crystal	symmetry	case	method	remark	surface energy [J/m2]
Li3Ni7TiO11	P1	(111) surface	DFT (r2SCAN)	may be polar	1.38
Ag2HgSnTe4(001) slab	I-4, No. 82	-	r²SCAN+rVV10	-	0.35
orthorhombic NbO3Sr(111) slab	-	-	DFT (r2SCAN)	-	1.50
Ga4N6Zn3(021) slab	Pnnm, No. 58	-	DFT (r2SCAN)	-	1.41
Al3As4Ga(210) slab	P-43m, No. 215	-	DFT (r2SCAN)	-	1.01
CaMg4SnBi2	P63/mmc	(10-10) surface	DFT (r2SCAN)	-	0.49
Al3KP4Sn(11-20) slab	P3m1, No. 156	-	r²SCAN+rVV10	-	0.90
Mg2O6SbY(131) slab	C2/m, No. 12	-	DFT (r2SCAN)	-	1.08
Ag3Se4V(100) slab	P-43m, No. 215	-	r²SCAN+rVV10	may be polar	0.49
GeNbSi5W2(001) slab	I4mm, No. 107	-	DFT (r2SCAN)	-	1.91
Cs2STe2(10-1) slab	Cc, No. 9	-	r²SCAN+rVV10	-	0.29
BiFe2GdO6(10-14) slab	R3, No. 146	-	DFT (r2SCAN)	-	1.07
KBaCu2Sb2	Pnnm	(110) surface	r²SCAN+rVV10	-	0.70
GeTe	Cmc21	(010) surface	r²SCAN+D4	-	0.11
As4PdS2Se6Tl2(010) slab	P-1, No. 2	-	r²SCAN+rVV10	-	0.34
Ni5Si3(10-1) slab	C2/c, No. 15	without spin polarization	DFT (r2SCAN)	-	1.99
RhSnTh(11-21) slab	P-62m, No. 189	-	r²SCAN+rVV10	-	1.45
calcium metavanadate(110) slab	I4mm, No. 107	-	DFT (r2SCAN)	-	0.41
GdO3Ta(11-1) slab	P2_1, No. 4	-	DFT (r2SCAN)	may be polar	1.56
InGa2Al2Sb5	C2	(12-3) surface	DFT (r2SCAN)	-	0.57
Ca3LaHfTaO9	P21/c	(001) surface	DFT (r2SCAN)	-	1.27
LiHgTiNbO6	Pc	(012) surface	DFT (r2SCAN)	-	0.86
O6P4Se(20-1) slab	P2_1/c, No. 14	-	r²SCAN+rVV10	-	0.16
O4PbSr3(210) slab	Pm-3m, No. 221	-	DFT (r2SCAN)	-	0.76